DFT results

crystal, symmetry, system, functional, remark, result
an extra Cu atom in amorphous Ge2As3Se5, -, "charge +1, mean over cells' lowest sites", DFT (r2SCAN), this method missed its lab check; a learned potential made the glass; the guest binds to a flaw of the glass in some cells, separation of the copper atom from its closest neighbor 2.35 Å
Ge, Fd-3m, "interstitial Cu at the full screw dislocation core, Burgers vector 1/2⟨110⟩, line along ⟨110⟩, core structure: glide set, reconstructed with a double period, one defect per 16.1 Å of line", DFT (r2SCAN), -, "nearest-neighbor distance of Cu in bulk, q = +1 2.45 Å; Löwdin atomic charge on Cu in the bulk (q = +1) 0.83 e"